Calculated properties

Calculations on SrPd2Sn2 (space group P4/nmm) with HISS yield a density of states within about 0.2 eV of the Fermi level of 0.380 states/eV per atom.
Calculations on Y3Hg4Al2 (space group C2/m) with r2SCAN yield a density of states within about 0.2 eV of the Fermi level of 0.501 states/eV per atom.
Calculations on PbZnTe2 (space group P4/mmm) with LDA yield a density of states within about 0.2 eV of the Fermi level of 0.422 states/eV per atom.
Calculations on TiNb4 (space group C2/m) with r2SCAN+SOC yield a density of states within about 0.2 eV of the Fermi level of 1.350 states/eV per atom.
With SCAN, we obtain for Hf2Ir2Co2InAl (space group P-4m2) a density of states within about 0.2 eV of the Fermi level of 0.251 states/eV per atom, a spin polarisation near the Fermi level of 93.76 % and a largest spin moment on one atom of 1.323 μB.
Calculations on SrNi2In2 (space group C2/m) with LDA+U yield a density of states within about 0.2 eV of the Fermi level of 0.645 states/eV per atom.
Calculations on B2 TiPt with WC yield a density of states within about 0.2 eV of the Fermi level of 1.376 states/eV per atom and a mean Fermi velocity of 4.023 10⁵ m/s.
With r2SCAN, we obtain for TaCoCu2Al4 (space group P4/mmm) a density of states within about 0.2 eV of the Fermi level of 0.351 states/eV per atom and a spin polarisation near the Fermi level of -12.96 %.
With r2SCAN, we obtain for MnVPt6Ni (space group Fmm2) (remark: doubtful) a density of states within about 0.2 eV of the Fermi level of 0.735 states/eV per atom, a spin polarisation near the Fermi level of -36.88 % and a largest spin moment on one atom of 3.892 μB.
Calculations on IrPtPd4Au2 (space group I4/mmm) with PBEsol (remark: doubtful: the average over energy may be far from the value at the Fermi level itself, and can even change the other way) yield a density of states within about 0.2 eV of the Fermi level of 1.282 states/eV per atom.
Calculations on Nb5Ru (space group Cmmm) with PBEsol yield a density of states within about 0.2 eV of the Fermi level of 0.744 states/eV per atom.
Calculations on Ta2Mo3 (space group I4/mmm) with LDA yield a density of states within about 0.2 eV of the Fermi level of 0.493 states/eV per atom.
Calculations on LiGe2 (space group R-3m) (+2% uniaxial strain along [0001]) with LDA yield a density of states within about 0.2 eV of the Fermi level of 0.334 states/eV per atom, a mean Fermi velocity of 7.664 10⁵ m/s, an energy relative to the unstrained cell of 1.067 meV/atom and a uniaxial stress, positive in tension of 0.967 GPa.
Calculations on Cr2PdTe6 (space group P-31m) (uniaxial ε_[11-20] = +1%, ε_⊥ = 0) with OFR2 yield a density of states within about 0.2 eV of the Fermi level of 0.419 states/eV per atom, a spin polarisation near the Fermi level of 28.80 % and a largest spin moment on one atom of 2.887 μB.
With rev-vdW-DF2, we obtain for Mg2ZnS2Te (space group P3m1) a density of states within about 0.2 eV of the Fermi level of 0.123 states/eV per atom.
With r2SCAN, we obtain for BaAuZn2Ge (space group I4mm) a density of states within about 0.2 eV of the Fermi level of 0.333 states/eV per atom, a shear modulus (Hill average) of 30.83 GPa, a Young's modulus (Hill average) of 79.92 GPa, an elastic constant C11 of 115.9 GPa, an elastic constant C12 of 27.58 GPa and an elastic constant C13 of 53.03 GPa.